| compound | symmetry | functional | remark | net magnetic moment μ [μB per atom] |
|---|---|---|---|---|
| Mo2AlGe3 | P3212 | r2SCAN meta-GGA | - | 0.00 |
| triclinic VZr₇SrO₁₆ | P1, no. 1 | r2SCAN0 | the magnetic order is undecided | 0.12 |
| orthorhombic HgCuSeCl | Pbam, no. 55 | r2SCAN meta-GGA | - | 0.00 |
| tetragonal TiThO₄ | I4₁/a, no. 88 | r2SCAN+rVV10 | - | 0.00 |
| Ba6Y2Al4O15 | P2/c | r2SCAN meta-GGA | - | 0.00 |
| triclinic Ir₈Ni₇ZnLa₁₆O₄₈ | P-1, no. 2 | r2SCAN+U | the magnetic order is undecided | 0.07 |
| tetragonal In₂AgLiTe₄ | I-4, no. 82 | HSE06+D3 | - | 0.00 |
| CuC3H6S3I | P-1 | r2SCAN+rVV10 | - | 0.00 |
| cubic Ta₆₃TiN₆₄ | Fm-3m, no. 225 | r2SCAN meta-GGA | - | 0.00 |
| cubic SnZn₇Mg₂₄Te₃₂ | P-43m, no. 215 | HSEsol | - | 0.00 |
| tetragonal Ru₂CsAs₂ | I4/mmm, no. 139 | r2SCAN meta-GGA | - | 0.00 |
| monoclinic Hf₄MgN₅ | C2/m, no. 12 | r2SCAN meta-GGA | - | 0.00 |
| GdCo3Ga2 | P6/mmm | r2SCAN meta-GGA | the magnetic order is undecided | 0.66 |
| Hf2Ir6H | Fm-3m | r2SCAN meta-GGA | - | 0.00 |
| tetragonal Bi₄InLa₂ | P-4m2, no. 115 | r2SCAN+rVV10 | - | 0.00 |
| tetragonal V₄SrO₉ | P4/n, no. 85 | r2SCAN+rVV10 | - | 0.00 |
| Ag8Sn3 | C2/m | r2SCAN meta-GGA | - | 0.00 |
| monoclinic Sc₅S₆ | C2/m, no. 12 | DFT (PBEsol) | - | 0.00 |
| cubic PdFeSb₆ | Pn-3, no. 201 | r2SCAN+rVV10 | - | 0.00 |
| monoclinic AlTbSi₂O₇ | P2₁/c, no. 14 | r2SCAN+rVV10 | 4f moments left out | 0.00 |
| double perovskite MnMgLa₂O₆ | - | r2SCAN+U | - | 0.00 |
| SrNi3 | R-3m | DFT (PBEsol) | - | 0.20 |
| orthorhombic YSbSe₃ | Pnma, no. 62 | HSE06+D3 | - | 0.00 |
| Li3Sc5Te8 | R-3m | r2SCAN meta-GGA | - | 0.00 |